HSE06 on r2SCAN geometries gives a Zn atom (bonded to 4 O; 3.65 Å from the defect) at an O vacancy (charge +2; the missing O was bonded to 1 In, 1 Ga and 1 Zn; nearest metals Zn at 2.0 Å, In at 2.3 Å, Ga at 2.9 Å, Zn at 3.2 Å and Ga at 3.3 Å) in low-density amorphous structure of InGaZnO<sub>4</sub> at 4.75 grams per cubic centimetre (remark: such values missed their lab check; a learned potential made the glass) a ⁶⁷Zn quadrupolar coupling constant C_Q of 42.0 MHz.